DFT results

Calculations on the neutral Cᵢ defect in ordered Sn₀.₅Si₀.₅C (space group No. 156) (relative to the pure elements, supercell of 36 atoms) with SevenNet-0 (machine-learned potential) yield a defect formation energy of 1.66 eV.

Calculations on a (1 0 0)-oriented ordered Si₂.₅Ge₁.₅C surface (space group No. 119) (t_film = 5.4 Å) with PBEsol yield a mean distance to the nearest neighbour of 2.154 Å, a distance between the film's outermost nuclei of 4.708 Å and a shortest distance between two atoms of 1.861 Å.

With RPBE, we obtain for ordered AlP₀.₅As₀.₅ (space group No. 160) (remark: doubtful: it includes the strain energy of another functional's geometry) an energy of formation of -0.54 eV per atom.

With LDA, we obtain for a (11-20)-oriented RuIr surface (space group No. 187) (t_film = 8.1 Å) a calculated band gap of 0.00 eV.

With PBEsol, we obtain for a (0 0 1)-oriented ordered Hf₀.₂Ti₀.₈N surface (space group No. 71) (t_film = 15.1 Å) a surface energy of 2.97 J/m².

Calculations on the Au(Pt) defect (next to 2 Pd, 2 Pt and 6 Si) in Pt₂PdNiSi₄ (space group No. 6) (25% Au-doped) with RPBE yield a density of states within about 0.4 eV of the Fermi level of 0.300 states/eV per atom.

Calculations on Fe3Co2Ni (space group Cmmm) with MEAM (force field) (remark: doubtful: it relaxed to a cell whose proportions differ from the given one's by over 8%) yield a volume of 11.6 Å³ per atom.

Calculations on a (10-10) thin film of Zr (ca. 11 Å thick, outermost zirconium exchanged for niobium) with LDA yield a calculated band gap of 0.00 eV.

With r2SCAN, we obtain for a (1 0 0)-oriented TiMoSi₂ surface (space group No. 31) (t_film = 3.9 Å) a surface energy of 2.05 J/m².

Calculations on the neutral Nᵢ defect in Ti₃CN₂ (space group No. 164) (24-atom simulation cell) with PBE yield a largest shift of a host atom of 0.166 Å.

With PBE, we obtain for a (1 1 0)-oriented KBiS₂ surface (space group No. 123) (t_film = 14.8 Å) (remark: doubtful) a work function of 4.23 eV.

Calculations on ZrW6 (space group Fmmm) with GFN1-xTB (tight binding) yield a volume of 18.4 Å³ per atom.

With PBE, we obtain for a (001) thin film of CrP (ca. 9 Å thick, outermost phosphorus exchanged for arsenic) (remark: doubtful) a density of states within about 0.2 eV of the Fermi level of 0.741 states/eV per atom, a spin polarisation near the Fermi level of -7.31 % and a largest spin moment on one atom of 1.652 μB.

Calculations on a (1 0 0)-oriented HgTe surface (space group No. 119) (t_film = 8.8 Å) with LDA (remark: doubtful: it includes the strain energy of another functional's geometry) yield a surface energy of 0.29 J/m².

Calculations on the Ga(Ge) defect in A15 Mo₃Ge (12.5% Ga-doped) with PBE yield a density of states within about 0.4 eV of the Fermi level of 0.517 states/eV per atom.

With revPBE, we obtain for ordered Ge₀.₂₅Si₀.₇₅O₂ (space group No. 65) a calculated widest gap near the Fermi level of 3.954 eV and a calculated gap between filled and empty levels of 3.954 eV.